| compound | symmetry | case | functional | result |
|---|---|---|---|---|
| C6H14N2Te10 | P-1 | - | HSE06+D3(BJ) | bulk modulus B_0 16 GPa |
| ZrPdAl | Imma | - | EAM (force field) | VRH shear modulus G 36.89 GPa; E_Hill 101.8 GPa; polycrystalline Poisson's ratio ν (Hill average) 0.379; speed of sound (longitudinal, polycrystalline) 5.255 km/s; polycrystalline transverse sound velocity 2.318 km/s; Debye characteristic temperature from elastic data 296.6 K |
| Si4H8N2S2 | C2/c | -1% (100) biaxial strain | rVV10 | hole effective mass m_h* harmonically averaged over directions 4.830 m_0; strain energy 0.206 meV per atom; average in-plane normal stress (+ tensile, − compressive) -0.216 GPa |
| GeBr4 | I-42m | at 3 GPa | HSE06+D3 | calculated E_g (direct) 4.048 eV |